Simulation summary

Crystal  Symmetry  Method  Result
strontium tin selenide (Sr₂SnSe₄)  P2₁/c  r2SCAN+rVV10  mean atoms-in-molecules (AIM) charge on Sr 1.54 e; mean atoms-in-molecules (AIM) charge on Sn 1.21 e; mean atoms-in-molecules (AIM) charge on Se -1.07 e
RbCrGeS3  P21/m  r2SCAN  E_above_hull 47 meV/atom; cohesive energy per atom 3.79 eV per atom; mass per unit volume 3.55 g/cm^3